Calculated properties

## LiCa₃OsO₆ (lithium calcium osmium oxide) (R3̄c, #167), transition: Néel
r²SCAN fit to orders results
Néel temperature in the mean-field approximation from a fit to the energies of magnetic configurations: 173 K
Curie-Weiss temperature from energy mapping: -215 K
magnon band width W_mag (fit to spin configurations): 31 meV
magnon velocity vm by energy-mapping analysis: 18.9 km s⁻¹

## manganous oxide (I4̄m2, #119), transition: Néel
r²SCAN+U fit to orders results
Néel temperature in the mean-field approximation from a fit to the energies of magnetic configurations: 419 K
Curie-Weiss temperature from energy mapping: -1128 K
magnon band width W_mag (fit to spin configurations): 79 meV
magnon velocity vm by energy-mapping analysis: 27.3 km s⁻¹
experiment: MnO (fcc, Fm-3m): Curie-Weiss temperature = -610 K